First-principles data

Within DFT-PBEsol, Mg4LaAl3 (P4/mmm) (remark: without LO-TO splitting) is found to have a top optical phonon of 399 cm-1.

MnCr6Al5 (Cmmm) was studied in MACE-MPA-0 (machine-learned potential) (remark: without LO-TO splitting), where its top optical phonon equals 344 cm-1.

Y2Co5Sb2 (P4/mmm) was studied in PET-OMat-S (machine-learned potential) (remark: without LO-TO splitting), where its top optical phonon equals 279 cm-1.

ordered In0.5Ga0.5As (P3m1) (on the lattice of InGaSb2) was studied in DFT-r2SCAN (remark: without LO-TO splitting), where its top optical phonon equals 180 cm-1.

Within PET-OMat-S (machine-learned potential), Rb2K2CdP2 (R-3m) (remark: without LO-TO splitting) is found to have a top optical phonon of 324 cm-1.

CuGeF6 (R-3) was studied in PET-OMat-S (machine-learned potential) (remark: without LO-TO splitting), where its top optical phonon equals 582 cm-1.

Ca2PdAu3Cd2 (P3m1) was studied in MACE-MPA-0 (machine-learned potential) (remark: without LO-TO splitting), where its top optical phonon equals 175 cm-1.

Within DFT-PBEsol, MnFe4Co2Ni (I4/mmm) (remark: without LO-TO splitting) is found to have a top optical phonon of 320 cm-1.